DFT results

V_As+F near the interface of Al2O3 and In-terminated InAs(001) (2.0 Å inside InAs from interface 1, the cation-terminated top InAs (001) surface capped by Al2O3) was studied in TASK (remark: one site in one model; includes a wider rearrangement of the stack; its depth differs with its charge; the same calculation in HSE06 missed its lab check), where its energy of the +2/0 transition level relative to the valence-band edge of InAs equals 0.40 eV.
Within PBEsol on HSE06 geometries, Fe on Ga's site next to Si on Ga's site in beta-Ga2O3 (C2/m) (charge +1, spin 5/2, on the Ga site with 4 O at a mean 1.84 Å and the Ga site with 6 O at a mean 2.00 Å, about Cs symmetry, nucleus: Fe with 6 O at 1.95 to 2.12 Å, part of the defect and with the most spin) (remark: transition-metal guests' couplings missed their lab check; the orbital term is left out, and may be large) is found to have an A_iso(⁵⁷Fe) of -16.4 MHz and an iron-57 axial hyperfine constant (A∥ − A_iso)/2 of -0.01 MHz.
Within HSE06 on r2SCAN geometries, an O atom (bonded to 4 In at 2.09 to 2.31 Å) in amorphous-phase In2O3 (pristine, quenched model 7) (remark: such values missed their lab check; a learned potential made the glass) is found to have a C_Q(¹⁷O) of 3.13 MHz.
Within RPBE//rev-vdW-DF2, the reaction SiH3CH3* → SiH2CH3* + H* on Si-terminated NiSi2(111) precovered with 5.2 CH2CHCH2 per nm² (periodic surface cell of 1.15 square nanometres) (remark: the surface itself rearranges; the layer has a lower arrangement that the search missed; the search may have missed a lower arrangement of the layer; the reactant is unbound in this method, so this means little) is found to have a forward activation barrier from the adsorbed reactant of 2.18 eV.
Within r2SCAN+rVV10, the reaction SiH4(g) → SiH3* + H* (dissociative adsorption; SiH3 goes to the As atom and H to the Ga atom) at two top atoms that face each other across a trough (bare Ga and bare As) on bare GaAs(110) (1.35 nm² simulation cell) is found to have a Si-As bond length of the newly formed bond in the product of 2.36 Å and a H-Ga bond length of the newly formed bond in the product of 1.56 Å.
Within PBEsol ΔSCF on r2SCAN+rVV10 geometries, an O atom (bonded to H and C, and to Hf of the surface; donating an H bond to Cl) of intact adsorbed MeOH on chlorine-passivated monoclinic HfO2(-111), 2.3 terminal + 6.9 bridging Cl per nm² (θ = 0.76 nm⁻²) (remark: not checked against measurements) is found to have an O 1s BE shift from O bonded to H and C in methanol vapor of -0.26 eV.
Sr_Hf–F_O in ordered Hf0.5Zr0.5O2 (Pc, #7) (polar orthorhombic phase, Hf and Zr in alternate (001) planes, charge 0, spin 1/2, on the O site with 2 Hf and 1 Zr at a mean 2.11 Å, about C1 symmetry, nucleus: O with 2 Hf at 2.12 to 2.19 Å, 1 O at 2.26 Å and 1 Zr at 2.26 Å, with the most spin) was studied in r2SCAN on HSE06 geometries (remark: this charge is never the stable one; the defect's images may have set the spin's place; in a test radical the isotropic part was over 25% off the all-electron value), where its isotropic hyperfine interaction with the oxygen-17 nucleus equals -81.2 MHz and its anisotropic part b of the ¹⁷O hyperfine interaction (A∥ = a_iso + 2b) equals -77.5 MHz.
Within PBEsol on HSE06 geometries, Sc on Ge's site in rutile GeO2 (P42/mnm) (charge 0, spin 1/2, about Cs symmetry, nucleus: O with 2 Ge at 1.82 to 1.84 Å and 1 Sc at 2.02 Å, 2.86 Å from the atom with the most spin, mean of 2 alike) (remark: the sign means little, as η is near 1) is found to have a C_Q(¹⁷O) of 5.34 MHz.
Within rev-vdW-DF2//r2SCAN+rVV10, the reaction H2S(g) → S(surface) + H2(g) on S adsorbed on clean W(110), coverage 3.5 nm⁻² (in-plane supercell area: 0.85 nm2) (remark: r2SCAN+rVV10 missed its lab check) is found to have a mean energy change of the reaction on going from zero to this coverage of -3.16 eV.
The reaction Si-O + NH3 → Si-NH2 + H-O of one molecule with one Si-O bond in densified glassy SiO2 (for one representative 1.61 Å Si–O bond, attacked Si coordinated by 4 O, leaving O by 2 Si, Si–O–Si angle 148°) was studied in rev-vdW-DF2 on r2SCAN+rVV10 geometries (remark: the same calculation in r2SCAN+rVV10 missed its lab check on reaction energies; the glass is a bond-switching model; other bonds change too), where its net reaction energy E_rxn (reference: molecule in vacuum and empty glass matrix, negative values favorable) equals 1.26 eV.
Within r²SCAN, cleavage fracture on (211) planes in ScN (Fm-3m, #225) (interlayer spacing 0.92 Å at the cut, mixed Sc/N termination on both faces) is found to have a cohesive stress at a rigid separation of 1.05 Å of 48.9 GPa, a cohesive stress at a rigid separation of 1.4 Å of 39.1 GPa, a cohesive stress at a rigid separation of 1.9 Å of 23.8 GPa, a cohesive stress at a rigid separation of 2.6 Å of 8.95 GPa and a cohesive stress at a rigid separation of 3.6 Å of 2.37 GPa.
H_i close to the Si(001)–HfSiO4 boundary (0.1 Å into the Si from interface 1, the upper (001) face of Si against HfSiO4, bonded to 1 O at charge +1, bonded to 1 Si at charge -1, Fermi level at the VBM of Si, against H2 molecules) was studied in HSE06 (remark: one site in one model; includes a wider rearrangement of the stack; not converged with the cell's size; not checked against measurements), where its formation energy of the defect with charge q = +1 equals -0.56 eV.
an As vacancy decorated with 2 F atoms in the interfacial region of Al2O3 on cation-terminated In0.5Ga0.5As(001) (2.0 Å inside In0.5Ga0.5As from interface 1, the cation-terminated top In0.5Ga0.5As (001) surface capped by Al2O3) was studied in HSE06 (remark: one site in one model), where its total spin magnetization in charge state -1 equals 0.00 μB.
An O atom (bonded to 1 In, 1 Ga and 1 Zn; to 2 In, 1 Ga and 1 Zn without the defect; 1.70 Å from the defect) at interstitial H (charge -1; as a hydroxyl; nearest metals Zn at 2.4 Å, Zn at 2.5 Å, Ga at 2.5 Å, In at 2.8 Å and Ga at 3.0 Å) in amorphous In-Ga-Zn oxide (In:Ga:Zn = 2:1:3) was studied in r²SCAN (remark: not checked against measurements; a learned potential made the glass; metals trap two of the electrons, and in HSE06 such forms are almost never as stable as charge +1; includes a lasting rearrangement of the glass; without the cell's charged background, about 0.2 eV higher per unit of positive charge; with the core hole its sign may differ), where its initial-state O 1s core-level binding energy shift relative to the O average in the defect-free film equals -0.04 eV and its initial-state O 1s core-level binding energy shift relative to the same atom in the defect-free structure equals -0.73 eV.
Within r2SCAN+rVV10 on r2SCAN geometries, an excess Mn atom in non-crystalline Si2N2O (most stable site in each amorphous cell, cell-averaged) (remark: not checked against measurements; a learned potential made the glass; the guest binds to a flaw of the glass in some cells) is found to have a (2+/+) double donor level above the valence band of 1.26 eV and a (+/0) donor level above the valence band of 1.34 eV.
Within HSE06 on r2SCAN+rVV10 geometries, a SnS-type single-layer SnSiSSe (top sublayer Si + S, bottom sublayer Sn + Se) (without the polar distortion, lattice held at that of the polar form) (remark: not checked against measurements) is found to have a total energy with respect to the polar structure of 1131.37 meV per 4-atom cell.